Computed values

| formula | symmetry | case | functional | remark | surface energy [J/m2] |
|---|---|---|---|---|---|
| (10-1) pseudowollastonite-type BaGeO3 surface | C2/c | - | r²SCAN | - | 0.6 |
| Be2SiO4 | I-4 | (110) surface | r²SCAN | may be polar | 3.0 |
| (210) B20 CoSi surface | - | no spin | PBEsol | - | 2.4 |
| Mn2IF3 | C2 | (111) surface | r2SCAN+U | - | 0.2 |
| (001) AsCuGa2Se2 surface | I-4m2 | - | r²SCAN | may be polar | 1.1 |
| (001) AsCd3Cr8InS12Se3 surface | Pm | - | r²SCAN | may be polar | 0.8 |
| bismuth magnesium telluride (Bi2Mg10Te7) | C2 | (310)-oriented surface | r2SCAN+rVV10 | - | 0.5 |
| (10-10) ReB2-type B2Mn surface | - | - | r²SCAN | - | 2.8 |
| Cr-Mn compound Cr2Mn | P-3m1 | (21-31)-oriented surface | r2SCAN+rVV10 | - | 2.2 |
| Os-Ta-Al compound Os2TaAl | Fm-3m | (110)-oriented surface | r²SCAN | - | 3.1 |
| iron cobalt gallium silicide (Fe2Co4GaSi) | P4/mmm | (112)-oriented surface | r²SCAN | - | 2.4 |
| Mn8Cu3Ga5 | P4/mmm | (101) surface | r²SCAN | - | 1.3 |